DFT results

[MS2] Ga₃PAs₂ (space group P3m1), Te replacing P (site 2 of 2), 25% Te doping (remark: doubtful): net spin moment of the cell = 0.232 μB, largest spin moment on one atom = 0.032 μB
[LMBJ] HgWO₄ (space group C2/c), N replacing O (4-fold site), 1 of 16 replaced: net spin moment of the cell = 1 μB, largest spin moment on one atom = 0.628 μB
[r2SCAN+D3(BJ)] In4Se3S (space group P3m1), neutral H interstitial, 32-atom cell (remark: doubtful: the moment doesn't fit the electron count, so bands are partly filled on this k-mesh): net spin moment of the cell = 0.559 μB, largest spin moment on one atom = 0.053 μB
[PBEsol] AgTeO₃ (space group P2₁/m), Bi replacing Te (6-fold site), 1 of 8 replaced: net spin moment of the cell = 1 μB, largest spin moment on one atom = 0.255 μB
[PBEsol] Ga₇P₃As₄ (space group R3m), neutral As vacancy (site 2 of 4), cell size N_atoms = 42 (remark: doubtful): net spin moment of the cell = 0.375 μB, largest spin moment on one atom = 0.033 μB
[r²SCAN] NbNi₂ (space group Fd3̄m), Hf replacing Nb, 1 of 8 replaced (remark: doubtful): net spin moment of the cell = 10.4 μB
[PBEsol] SrSnO3 (space group Imma), Rh substituting for Sn, 25% Rh: net spin moment of the cell = 1 μB, largest spin moment on one atom = 0.522 μB
[r²SCAN] BaNi₄O₈ (space group R3̄m), Si replacing O (site 1 of 2), 1 of 16 replaced (remark: doubtful): net spin moment of the cell = 10 μB
[r2SCAN+D3(BJ)] Ga₂SeS (space group R3m), Cl replacing Se, 1 of 7 replaced (remark: doubtful: the moment doesn't fit the electron count, so bands are partly filled on this k-mesh): net spin moment of the cell = 0.771 μB, largest spin moment on one atom = 0.025 μB
[r²SCAN] Pb3CdS4 (space group Imm2), In substituting for Pb (5-fold site), 1 in 9 (remark: doubtful: the moment doesn't fit the electron count, so bands are partly filled on this k-mesh): net spin moment of the cell = 0.854 μB, largest spin moment on one atom = 0.179 μB
[PBEsol+SOC] α-La₂W₂O₉, Gd replacing La (site 1 of 2), 1 of 4 replaced: net spin moment of the cell = 6.954 μB, largest spin moment on one atom = 6.744 μB, largest orbital moment on one atom, in size = 0.018 μB
[r²SCAN] α-quartz SiO₂ (space group P3₂21), Au replacing Si, 16.7% Au doping: net spin moment of the cell = 1 μB, largest spin moment on one atom = 0.269 μB
[r²SCAN] CoFCl, neutral Co vacancy in a sheet, cell size N_atoms = 36 (remark: doubtful: it relaxed to a cell whose proportions differ from the given one's by over 8%): net spin moment of the cell = 35 μB, largest spin moment on one atom = 2.760 μB
[BEEF-vdW] In₅Ga₃Se₅S₃ (space group P3m1), Hg replacing Ga (site 2 of 3), 11.1% Hg doping (remark: doubtful): net spin moment of the cell = 0.123 μB, largest spin moment on one atom = 0.011 μB
[r2SCAN+D3(BJ)-ATM] Mg₂CdZnS₄ (space group I4̄2m), Cu replacing Cd, 1 of 4 replaced: net spin moment of the cell = 1 μB, largest spin moment on one atom = 0.454 μB
[r²SCAN] LiCrP2O7 (space group P21), neutral Li vacancy, 44-atom cell: net spin moment of the cell = 11 μB, largest spin moment on one atom = 2.490 μB
[MS0] Ga₄P₃Sb (space group R3m), neutral P vacancy (site 2 of 3), cell size N_atoms = 32 (remark: doubtful): net spin moment of the cell = 0.333 μB, largest spin moment on one atom = 0.032 μB
[r²SCAN] NaLi₂MoF₆ (space group R3̄), Br replacing F, 1 of 24 replaced: net spin moment of the cell = 12 μB, largest spin moment on one atom = 1.979 μB
[PBEsol] KC2N2I (space group C2/m), neutral K vacancy, 24-atom cell (remark: doubtful: the moment doesn't fit the electron count, so bands are partly filled on this k-mesh): net spin moment of the cell = 0.778 μB, largest spin moment on one atom = 0.094 μB
[r2SCAN+D3(BJ)] Ba₂GeP₂ (space group P2₁/c), Al replacing Ge, 1 of 8 replaced: net spin moment of the cell = 1 μB, largest spin moment on one atom = 0.086 μB
[PBEsol] In₂MnZnF₆ (space group Fm3̄m), Ga replacing Mn, 1 of 4 replaced (remark: doubtful: the moment doesn't fit the electron count, so bands are partly filled on this k-mesh): net spin moment of the cell = 14.74 μB, largest spin moment on one atom = 4.302 μB
[MS-PBEl] LuVNO (space group P4/mmm), neutral Lu vacancy, cell size N_atoms = 32: net spin moment of the cell = 3 μB, largest spin moment on one atom = 2.459 μB
[r2SCAN+D3(BJ)-ATM] TiO2-II (space group Pbcn), Rh substituting for Ti, 1 in 8: net spin moment of the cell = 1 μB, largest spin moment on one atom = 0.536 μB
[r²SCAN] KScTi2O6 (space group C2/c), Ca substituting for Sc, 1 in 4: net spin moment of the cell = 1 μB, largest spin moment on one atom = 0.436 μB
[EV93] Cd₂SSe (space group P4̄m2), P replacing Se, 1 of 8 replaced (remark: doubtful): net spin moment of the cell = 0.342 μB, largest spin moment on one atom = 0.082 μB
[PBEsol] Al₇P₃As₄ (space group R3m), neutral Al vacancy (site 5 of 7), cell size N_atoms = 42 (remark: doubtful: the moment doesn't fit the electron count, so bands are partly filled on this k-mesh): net spin moment of the cell = 1.198 μB, largest spin moment on one atom = 0.184 μB
[PBEsol+SOC] CaAl₂O₄ (space group P2₁/m), Fe replacing Al (site 1 of 2), 1 of 8 replaced: net spin moment of the cell = 4.995 μB, largest spin moment on one atom = 3.963 μB, largest orbital moment on one atom, in size = 0.018 μB
[r²SCAN] NaLaNiWO₆ (space group P2₁/m), Mn replacing Na, 1 of 4 replaced: net spin moment of the cell = 12 μB, largest spin moment on one atom = 4.395 μB
[r²SCAN] ZnN6 (space group C2), Bi substituting for Zn, 1 in 6: net spin moment of the cell = 1 μB, largest spin moment on one atom = 0.222 μB
[r²SCAN] InGa5P3As3 (space group P3m1), Er substituting for In, 1 in 4: net spin moment of the cell = 3 μB, largest spin moment on one atom = 2.938 μB
[PBEsol] wurtzite GaP, Ca replacing Ga, 1 of 18 replaced (remark: doubtful): net spin moment of the cell = 0.270 μB, largest spin moment on one atom = 0.027 μB
[HSEsol] rock-salt HfC (space group Fm3̄m), Cr replacing Hf, 1 of 16 replaced (remark: doubtful): net spin moment of the cell = 2.637 μB